First-principles data

Task: estimate the r²SCAN+rVV10 result for thiophene adsorbed on bare TiN(100) (coverage 0.86 per nm², intact).
Answer: E$_{def}$(surface) 1.04 eV, E$_{def}$(adsorbate) 2.20 eV, interaction energy of the strained adsorbate and surface in the distortion/interaction analysis -4.53 eV and nonlocal vdW term of the adsorption energy -0.51 eV

Task: estimate the r²SCAN+rVV10 result for CpH adsorbed on Ru(0001), with a full layer of H in fcc hollows (adsorbed without dissociation, 0.99/nm²).
Answer: E$_{def}$(surface) 0.00 eV, E$_{def}$(adsorbate) 0.00 eV, interaction energy of the strained adsorbate and surface in the distortion/interaction analysis -0.53 eV and nonlocal vdW term of the adsorption energy -0.37 eV

Task: estimate the r²SCAN+rVV10 result for O$_{3}$ on clean β-Si$_{3}$N$_{4}$(0001) (adsorbed without dissociation, 0.67/nm²) (remark: the surface is metastable, as it has a lower form; at best metastable, as a reacted form is lower in r2SCAN+rVV10).
Answer: E$_{def}$(surface) 1.99 eV, E$_{def}$(adsorbate) 1.81 eV, interaction energy of the strained adsorbate and surface in the distortion/interaction analysis -7.30 eV, nonlocal vdW term of the adsorption energy -0.22 eV, change in zero-point energy upon adsorption 0.05 eV and top harmonic vibrational wavenumber of the adsorbate 864 cm⁻¹

Task: estimate the r²SCAN+rVV10 result for C$_{2}$H$_{4}$ adsorbed on silanol-terminated α-cristobalite SiO$_{2}$(101), 4.9 single (non-geminal) silanols per nm² (adsorbed without dissociation, 0.61/nm²).
Answer: E$_{def}$(surface) 0.06 eV, E$_{def}$(adsorbate) 0.00 eV, interaction energy of the strained adsorbate and surface in the distortion/interaction analysis -0.40 eV, nonlocal vdW term of the adsorption energy -0.14 eV, change in zero-point energy upon adsorption 0.04 eV and top harmonic vibrational wavenumber of the adsorbate 3220 cm⁻¹

Task: estimate the r²SCAN+rVV10 result for H$_{2}$O adsorbed on the clean Cu(111) surface (adsorbed without dissociation, 1.14/nm²).
Answer: E$_{def}$(surface) 0.03 eV, E$_{def}$(adsorbate) 0.00 eV, interaction energy of the strained adsorbate and surface in the distortion/interaction analysis -0.46 eV, nonlocal vdW term of the adsorption energy -0.13 eV, change in zero-point energy upon adsorption 0.06 eV and top harmonic vibrational wavenumber of the adsorbate 3800 cm⁻¹

Task: estimate the r²SCAN+rVV10 result for adsorbed WOCl$_{4}$ on hydroxylated anatase-TiO$_{2}$(001), 4.7 terminal OH/nm² (adsorbed without dissociation, 0.78/nm²) (remark: the real surface's reconstruction is left out).
Answer: E$_{def}$(surface) 2.20 eV, E$_{def}$(adsorbate) 1.84 eV, interaction energy of the strained adsorbate and surface in the distortion/interaction analysis -5.25 eV, nonlocal vdW term of the adsorption energy -0.63 eV, change in zero-point energy upon adsorption 0.03 eV and top harmonic vibrational wavenumber of the adsorbate 953 cm⁻¹

Task: estimate the r²SCAN+rVV10 result for tricarbonyl(1,3-cyclohexadiene)ruthenium adsorbed on Si(100)-(2×1), with one H on each dimer atom (adsorbed without dissociation, 0.85/nm²).
Answer: E$_{def}$(surface) 0.00 eV, E$_{def}$(adsorbate) 0.01 eV, interaction energy of the strained adsorbate and surface in the distortion/interaction analysis -0.47 eV and nonlocal vdW term of the adsorption energy -0.39 eV

Q: What does r²SCAN+rVV10 give for SiF4 adsorbed on fluorinated monoclinic HfO2(-111), with 18.3 F per nm² (coverage 0.76 per nm², intact) (remark: the surface is metastable, as it has a lower form)?
A: The E$_{def}$(surface) is 0.10 eV, the E$_{def}$(adsorbate) is 0.03 eV, the interaction energy of the strained adsorbate and surface in the distortion/interaction analysis is -0.60 eV, the nonlocal vdW term of the adsorption energy is -0.26 eV, the change in zero-point energy upon adsorption is 0.02 eV and the top harmonic vibrational wavenumber of the adsorbate is 1051 cm⁻¹.

Q: What does r²SCAN+rVV10 give for H$_{2}$O adsorbed on the clean Re(0001) surface (adsorbed without dissociation, 0.95/nm²)?
A: The E$_{def}$(surface) is 0.04 eV, the E$_{def}$(adsorbate) is 0.01 eV, the interaction energy of the strained adsorbate and surface in the distortion/interaction analysis is -0.76 eV, the nonlocal vdW term of the adsorption energy is -0.16 eV, the change in zero-point energy upon adsorption is 0.08 eV and the top harmonic vibrational wavenumber of the adsorbate is 3760 cm⁻¹.

Task: estimate the r²SCAN+rVV10 result for SO$_{2}$ bound to hydroxylated monoclinic ZrO$_{2}$($\bar{1}$11), areal density of bridging OH 4.5/nm² (adsorbed without dissociation, 0.75/nm²) (remark: a bond of the surface opens).
Answer: E$_{def}$(surface) 2.22 eV, E$_{def}$(adsorbate) 0.45 eV, interaction energy of the strained adsorbate and surface in the distortion/interaction analysis -4.54 eV, nonlocal vdW term of the adsorption energy -0.31 eV, change in zero-point energy upon adsorption 0.08 eV and top harmonic vibrational wavenumber of the adsorbate 985 cm⁻¹

Task: estimate the r²SCAN+rVV10 result for Zr(NMe2)4 adsorbed on bare Co(0001) (adsorbed without dissociation, 0.68/nm²).
Answer: E$_{def}$(surface) 0.94 eV, E$_{def}$(adsorbate) 1.81 eV, interaction energy of the strained adsorbate and surface in the distortion/interaction analysis -5.56 eV and nonlocal vdW term of the adsorption energy -1.28 eV

Task: estimate the r²SCAN+rVV10 result for N2 adsorbed on fluorinated β-Ga2O3(010), with 2.9 terminal F and 8.7 bridging F per nm² (coverage 0.73 per nm², intact) (remark: the surface is metastable, as it has a lower form).
Answer: E$_{def}$(surface) 0.09 eV, E$_{def}$(adsorbate) 0.00 eV, interaction energy of the strained adsorbate and surface in the distortion/interaction analysis -0.52 eV, nonlocal vdW term of the adsorption energy -0.11 eV, change in zero-point energy upon adsorption 0.05 eV and top harmonic vibrational wavenumber of the adsorbate 2450 cm⁻¹

Task: estimate the r²SCAN+rVV10 result for 1,3-dimethylimidazol-2-ylidene adsorbed on bare θ-TaN(0001), ending in Ta (adsorbed without dissociation, 1.12/nm²) (remark: the surface is metastable, as it has a lower form).
Answer: E$_{def}$(surface) 0.17 eV, E$_{def}$(adsorbate) 4.73 eV, interaction energy of the strained adsorbate and surface in the distortion/interaction analysis -10.16 eV and nonlocal vdW term of the adsorption energy -0.76 eV

Task: estimate the r²SCAN+rVV10 result for acetic acid adsorbed on a free monolayer of h-BN (coverage 0.74 per nm², intact).
Answer: E$_{def}$(surface) 0.01 eV, E$_{def}$(adsorbate) 0.00 eV, interaction energy of the strained adsorbate and surface in the distortion/interaction analysis -0.33 eV and nonlocal vdW term of the adsorption energy -0.19 eV

Q: What does r²SCAN+rVV10 give for TiCl4 adsorbed on Ge(100)-(2×1), with one OH and one H on each dimer, and every OH on the same side of the row (coverage 0.78 per nm², intact)?
A: The E$_{def}$(surface) is 0.21 eV, the E$_{def}$(adsorbate) is 0.67 eV, the interaction energy of the strained adsorbate and surface in the distortion/interaction analysis is -2.08 eV, the nonlocal vdW term of the adsorption energy is -0.42 eV, the change in zero-point energy upon adsorption is 0.02 eV and the top harmonic vibrational wavenumber of the adsorbate is 457 cm⁻¹.

Q: What does r²SCAN+rVV10 give for SiH$_{2}$Br$_{2}$ adsorbed on the hydroxylated α-Al$_{2}$O$_{3}$ (0001) surface (15.3 bridging OH nm⁻²) (adsorbed without dissociation, 0.73/nm²)?
A: The E$_{def}$(surface) is 1.14 eV, the E$_{def}$(adsorbate) is 2.69 eV, the interaction energy of the strained adsorbate and surface in the distortion/interaction analysis is -4.53 eV, the nonlocal vdW term of the adsorption energy is -0.36 eV, the change in zero-point energy upon adsorption is 0.06 eV and the top harmonic vibrational wavenumber of the adsorbate is 2274 cm⁻¹.

Task: estimate the r²SCAN+rVV10 result for W(NtBu)2(NMe2)2 adsorbed on Si0.5Ge0.5(100)-(2×1), with one Cl on each dimer atom (adsorbed without dissociation, 0.41/nm²) (remark: the gap nearly closes, so it's sensitive to the cell and method; one random arrangement of the alloy).
Answer: E$_{def}$(surface) 0.01 eV, E$_{def}$(adsorbate) 0.04 eV, interaction energy of the strained adsorbate and surface in the distortion/interaction analysis -0.66 eV and nonlocal vdW term of the adsorption energy -0.49 eV

Task: estimate the r²SCAN+rVV10 result for EtSH adsorbed on bare bixbyite Y2O3(111) (adsorbed without dissociation, 0.52/nm²) (remark: at best metastable, as a reacted form is lower in r2SCAN+rVV10).
Answer: E$_{def}$(surface) 0.06 eV, E$_{def}$(adsorbate) 0.03 eV, interaction energy of the strained adsorbate and surface in the distortion/interaction analysis -1.17 eV and nonlocal vdW term of the adsorption energy -0.27 eV

Q: What does r²SCAN+rVV10 give for TiCl4 adsorbed on bare Au(111) (coverage 0.86 per nm², intact) (remark: the real surface's reconstruction is left out)?
A: The E$_{def}$(surface) is 0.00 eV, the E$_{def}$(adsorbate) is 0.00 eV, the interaction energy of the strained adsorbate and surface in the distortion/interaction analysis is -0.68 eV, the nonlocal vdW term of the adsorption energy is -0.47 eV, the change in zero-point energy upon adsorption is 0.00 eV and the top harmonic vibrational wavenumber of the adsorbate is 500 cm⁻¹.

Q: What does r²SCAN+rVV10 give for atomic O adsorbed on GaAs(100)-(2×2), ending in As dimers with one H each (coverage 0.78 per nm²) (remark: at best metastable, as a reacted form is lower in r2SCAN+rVV10; a bond of the surface opens)?
A: The E$_{def}$(surface) is 1.64 eV, the interaction energy of the strained adsorbate and surface in the distortion/interaction analysis is -6.46 eV, the nonlocal vdW term of the adsorption energy is -0.06 eV, the change in zero-point energy upon adsorption is 0.07 eV and the top harmonic vibrational wavenumber of the adsorbate is 545 cm⁻¹.

Q: What does r²SCAN+rVV10 give for SiMe3F adsorbed on Ir(111), with a quarter layer of O in fcc hollows (2×2) (coverage 0.98 per nm², intact)?
A: The E$_{def}$(surface) is 0.02 eV, the E$_{def}$(adsorbate) is 0.04 eV, the interaction energy of the strained adsorbate and surface in the distortion/interaction analysis is -0.78 eV and the nonlocal vdW term of the adsorption energy is -0.43 eV.

Task: estimate the r²SCAN+rVV10 result for HfCp(NMe2)3 adsorbed on bare MgO(100) (adsorbed without dissociation, 0.71/nm²).
Answer: E$_{def}$(surface) 0.17 eV, E$_{def}$(adsorbate) 0.77 eV, interaction energy of the strained adsorbate and surface in the distortion/interaction analysis -1.88 eV and nonlocal vdW term of the adsorption energy -0.82 eV

Task: estimate the r²SCAN+rVV10 result for hexafluoroacetylacetone (enol) adsorbed on bare amorphous InGaZnO4 (adsorbed without dissociation, 0.86/nm²) (remark: one small patch, and a learned potential made the glass; at best metastable, as a reacted form is lower in r2SCAN+rVV10; a bond of the surface opens).
Answer: E$_{def}$(surface) 3.21 eV, E$_{def}$(adsorbate) 2.83 eV, interaction energy of the strained adsorbate and surface in the distortion/interaction analysis -8.28 eV and nonlocal vdW term of the adsorption energy -0.48 eV

Task: estimate the r²SCAN+rVV10 result for HfCl4 adsorbed on bare α-MoO3(010) (coverage 0.77 per nm², intact).
Answer: E$_{def}$(surface) 0.08 eV, E$_{def}$(adsorbate) 0.22 eV, interaction energy of the strained adsorbate and surface in the distortion/interaction analysis -0.92 eV, nonlocal vdW term of the adsorption energy -0.39 eV, change in zero-point energy upon adsorption 0.02 eV and top harmonic vibrational wavenumber of the adsorbate 384 cm⁻¹